{"formula": "amorphous GeS2", "case": "one CH4 molecule, at one cell's bottleneck, centred 2.28 Å from the nearest atom of the undisturbed glass, closest contact H to S 2.67 Å, at the transition state", "xc": "r2SCAN+rVV10", "remark": "a learned potential made the glass; what the saddle joins is unconfirmed; the barrier is only a lower bound for its path; one of the path's saddles is unconfirmed, so the barrier may be too low", "harmonic wavenumber of the guest with the glass held still (highest mode) [cm-1]": 3170, "harmonic wavenumber of the guest with the glass held still (2nd highest mode) [cm-1]": 3150, "harmonic wavenumber of the guest with the glass held still (3rd highest mode) [cm-1]": 3130, "harmonic wavenumber of the guest with the glass held still (4th highest mode) [cm-1]": 3020, "harmonic wavenumber of the guest with the glass held still (5th highest mode) [cm-1]": 1530, "harmonic wavenumber of the guest with the glass held still (6th highest mode) [cm-1]": 1520}
{"formula": "amorphous silicon nitride with excess silicon and 13 at.% incorporated H (SiN:H, simulated as Si52N56H16)", "case": "one HF molecule, guest stationary in the most stable position of one cell, its centre 2.32 Å from the nearest atom of the empty glass, nearest guest–host pair H–N at 1.67 Å", "xc": "r2SCAN+rVV10", "remark": "the glass is a bond-switching model; for the intact gas, which may also react with the glass", "harmonic wavenumber of the guest with the glass held still (highest mode) [cm-1]": 2880, "harmonic wavenumber of the guest with the glass held still (2nd highest mode) [cm-1]": 920, "harmonic wavenumber of the guest with the glass held still (3rd highest mode) [cm-1]": 900, "harmonic wavenumber of the guest with the glass held still (4th highest mode) [cm-1]": 210, "harmonic wavenumber of the guest with the glass held still (5th highest mode) [cm-1]": 100, "harmonic wavenumber of the guest with the glass held still (6th highest mode) [cm-1]": 80}